formula	case	functional	remark	result
splitting of surface-bound SiFI into surface-bound SiI and one fluorine adatom on the silicon/titanium-terminated (131) face of C54 TiSi2 (a-axis shortest, c-axis longest)	-	rev-vdW-DF2	not checked against measurements	reaction energy (each species adsorbed separately) -0.61 eV
wurtzite-phase ZnO(0001) ALD starting surface with 5.6 bridging hydroxyls (OH) per nm²	reaction O-H* + O-InMe2* → (O)2InMe* + CH4 (later ligand exchange; following O-H* + InMe3 → O-InMe2* + CH4; the grafted In is bonded to one O and one OH of the surface), 1.08 nm² cell	HSE06-D3(BJ)//r²SCAN+rVV10	not checked against measurements; may be largely strain; the polar slab has an unscreened field	reaction energy (to the separated products) 0.58 eV; reaction energy (to the adsorbed products, before desorption) 0.32 eV; desorption energy of the gaseous product 0.25 eV
the reaction Al(CH3)2* + MoO2I2* → Al(CH3)2I* + MoO2I* on Mo(111)	-	optB88-vdW//rev-vdW-DF2	this method puts whole depositions too far uphill; a bond is so stretched that an adsorbate may be little more than its pieces; a pose with a barely broken bond is lower	reaction energy (each species adsorbed separately) 0.30 eV
the reaction Si3H8* → SiH3SiH2* + SiH3* on Ni/Si-terminated NiSi(111) precovered with 0.6 iPr-dad per nm²	1.54 nm² cell, iPr-dad: 1,4-diisopropyl-1,4-diazabutadiene	rev-vdW-DF2	not checked against measurements; an adsorbed state may be short-lived	reaction energy (each species adsorbed separately) -1.47 eV
the reaction SiH3SiH* → SiH3* + SiH* on Sc/Si-terminated ScSi(010) (axes c < a < b)	-	r²SCAN+rVV10//rev-vdW-DF2	not checked against measurements	reaction energy (each species adsorbed separately) -0.40 eV
the reaction Mo((CH3)3CN)2(NH3)* → Mo((CH3)3CN)2* + NH3* on Mo/N-terminated β-Mo2N(001)	-	RPBE//rev-vdW-DF2	this method puts whole depositions too far uphill; the program warned about an electronic state	reaction energy (each species adsorbed separately) -0.64 eV
the reaction Ir(MeCp)(chd)* → Ir(chd)* + (MeCp)* on Ir(100)	chd: 1,3-cyclohexadiene	optB88-vdW//rev-vdW-DF2	this method puts whole depositions too far uphill; an adsorbate's ring lies on the surface, and has nearly left its metal	reaction energy (each species adsorbed separately) -1.16 eV
otherwise clean (110)-oriented AlSb surface	reaction C(CH3)3* → H* + CH2C(CH3)2(g) (β-hydride elimination; the group's β H atom goes to a surface Sb atom that is bonded to its site) at two bonded surface atoms (Al-C(CH3)3 and bare Sb), 1.61 nm² cell	r²SCAN+rVV10	not checked against measurements	reaction energy (to the separated products) 1.65 eV; reaction energy (to the adsorbed products, before desorption) 1.30 eV; desorption energy of the gaseous product 0.36 eV
H2O* + Cl* → HCl* + OH* reaction on the θ phase of CuAl2, (101) surface, Al/Cu-terminated	-	rev-vdW-DF2	not checked against measurements	reaction energy (each species adsorbed separately) 0.65 eV
the reaction CCHC* → CHC* + C* on Rh(211) precovered with 19.7 O per nm²	1.07 nm² cell	rev-vdW-DF2	not checked against measurements; the surface itself rearranges; the layer rearranges into a higher form than its reference, and a lower one may exist; an adsorbed state may be short-lived; may include a further rebuilding of the surface	reaction energy (each species adsorbed separately) 0.45 eV
the reaction CNH2* → CNH* + H* on Al/Ru-terminated RuAl(110)	-	r²SCAN+rVV10//rev-vdW-DF2	not checked against measurements; the slab's lower magnetic state isn't used	reaction energy (each species adsorbed separately) -0.02 eV
reaction tmm* → CH2CCH2* + CH2* on Hf/N-terminated HfN(100)	tmm: trimethylenemethane	r²SCAN+rVV10//rev-vdW-DF2	not checked against measurements	reaction energy (each species adsorbed separately) 1.23 eV
amorphous ZrO2	reaction Zr-O + CH3OH → Zr-OCH3 + H-O of one molecule with one Zr-O bond, at one 2.01 Å bond picked for a low transition state, with the attacked Zr bonded to 7 O, and the leaving O to 2 Zr at an angle of 150° to the bond	rev-vdW-DF2 on r²SCAN+rVV10 geometries	the same calculation in r2SCAN+rVV10 missed its lab check on reaction energies; a learned potential made the glass; other bonds change too; the search is unsure in glasses with a metal; the molecule falls apart with no barrier; includes a lasting rearrangement of the glass	reaction energy (from the free gas and the empty glass, negative if favourable) 0.00 eV
MgF2(110)	ligand transfer F* + AlCl(CH3)2 → CH3* + AlFCl(CH3), which hands CH3 to a top Mg atom (originally bonded to 5 F), 1.58 nm² cell	HSE06-D3(BJ)//r²SCAN+rVV10	not checked against measurements; the product has a lower form	reaction energy (from the separated reactants to the separated products) 2.00 eV; desorption energy of the gaseous product 2.68 eV
SiH2I2* → SiHI2* + H* on I-precovered, Si-terminated Mo3Si(110) (5.9 I/nm²)	1.35 nm² cell	r²SCAN+rVV10//rev-vdW-DF2	not checked against measurements; the layer rearranges into a higher form than its reference, and a lower one may exist	reaction energy (each species adsorbed separately) 0.71 eV
SiF2* → SiF* + F* on Co/Si-terminated CoSi2(110)	-	r²SCAN+rVV10//rev-vdW-DF2	not checked against measurements	reaction energy (each species adsorbed separately) -0.27 eV